Calculated properties

When polar orthorhombic (Pca21) HfO2 with Sr on 3.12% of the cation sites, compensating vacancies on 1.56% of the O sites and uncompensated vacancies on 1.56% of the O sites (stress-free, one quasi-random Hf31SrO62 cell) is calculated with LDA (remark: not checked against measurements), the unit-cell dimension a is 5.189 Å, the cell parameter b is 4.977 Å and the lattice constant c is 5.013 Å.
When Mn-substituted ZnO in the layered hexagonal phase, kept flat, with Mn at 4.17% cation-site occupancy (stress-free, one quasi-random Zn46Mn2O48 cell) is calculated with r2SCAN (remark: not checked against measurements), the unit-cell dimension a is 3.426 Å and the lattice constant c is 4.472 Å.